First-principles data

## rhombohedral CuAl₄GaO₈ (R3m, no. 160)
HSE06 results
remark: doubtful: it includes the strain energy of another functional's geometry
mixing energy relative to CuGa₅O₈ and CuAl₅O₈ in the F-43m structure: 15.76 meV/atom

## rhombohedral CuAl₂Ga₃O₈ (R3m, no. 160)
HSE06 results
remark: doubtful: it includes the strain energy of another functional's geometry
mixing energy relative to CuGa₅O₈ and CuAl₅O₈ in the F-43m structure: 35.79 meV/atom